1. ordered As2S1.5Te1.5 (No. 8): rev-vdW-DF2 As-site bond length averaged over the 6 nearest neighbours 2.809 Å